a-InGaZnO4 at a low density of 5.53 g/cm³, O atom (bonded to 1 In, 1 Ga and 2 Zn at 1.84 to 2.16 Å), pristine structure from quench run 6 | LAK on r2SCAN geometries (remark: such values missed their lab check; a learned potential made the glass) | ¹⁷O C_Q: -3.59 MHz
In-Ga-Zn oxide (amorphous, 3:1:2 metal atomic ratio), O atom (bonded to 2 In and 2 Zn; 3.14 Å from the defect) at an O vacancy holding one H (charge +1; as H on metal; the missing O was bonded to 1 In, 1 Ga and 2 Zn; nearest metals Zn at 2.0 Å, Zn at 2.0 Å, In at 2.5 Å, Ga at 2.9 Å and Ga at 3.2 Å) | HSE06 on r2SCAN geometries (remark: such values missed their lab check; a learned potential made the glass) | ¹⁷O C_Q: -1.99 MHz
In-Ga-Zn oxide (amorphous, 2:1:1 metal atomic ratio), O atom (bonded to 3 In and 1 Ga; 2.97 Å from the defect) at interstitial H (charge -1; as H on metal; nearest metals Ga at 1.9 Å, In at 2.0 Å, Zn at 2.5 Å, In at 3.0 Å and In at 3.1 Å) | LAK on r2SCAN geometries (remark: such values missed their lab check; a learned potential made the glass; usually not the lowest form at this charge) | ¹⁷O C_Q: 3.28 MHz